Hf2Zr2C3N (R3m), +2% uniaxial strain along [0001] by AM05 → average DOS within approximately ±0.2 eV of the Fermi level 0.170 states/eV per atom
GeHfN8Pb2Si2 (Cm) by MACE-MPA-0 (machine-learned potential) → formation energy -0.08 eV/atom
ordered Hf0.5Ti0.5O2 (P-4m2) by PBE → calculated band gap 2.41 eV; vs measured: Hf0.5Ti0.5O2 (orthorhombic, Pbcn): optical gap 3.42 eV (film, annealed, indirect allowed transition, XPS Hf:Ti 0.38:0.62, optical absorption)
nickel dioxide (Fd-3m), -2% biaxial strain parallel to (001) by PBE → atomic volume 10.4 Å³/atom
GaPbY (P-62m) by WC (remark: doubtful: it includes the strain energy of another functional's geometry) → formation energy -0.44 eV/atom
ordered In0.5Ga0.5S0.5Se0.5 (P3m1) by PBE+D3(BJ)-ATM → calculated smallest valence-to-conduction band gap at the same k-point 0.530 eV
Ga2Li2Sr (I4/mmm) by RPBE → formation energy -0.28 eV/atom
AlBNP (P-6m2) by r2SCAN+D3(BJ) → calculated smallest valence-to-conduction band gap at the same k-point 0.980 eV
HfMoO5 (C2/m), -2.4% [100] uniaxial strain by PBEsol → lattice parameter a 7.524 angstrom, b lattice parameter 7.671 angstrom, length of lattice vector c 7.225 angstrom, calculated density 5.920 g/cm3, mean nearest-neighbor separation 1.864 angstrom, shortest Mo–X distance (X in the first shell) 1.763 angstrom
scandium tantalate (P-4m2) by MACE-MPA-0 (machine-learned potential) → lowest optical phonon frequency at Γ (imaginary shown as negative) -121.6 cm^-1
trigonal iridium ditelluride by PBEsol → average DOS within approximately ±0.2 eV of the Fermi level 0.570 states/eV per atom, mean magnitude of the group velocity on the Fermi surface 5.972 10⁵ m/s
WMoO6 (P4mm), +2% biaxial strain in the (001) plane by PET-OMAD-S (machine-learned potential) → strain-induced change in total energy 14.00 meV/atom, direction-averaged in-plane stress σip (positive for tension) 8.061 GPa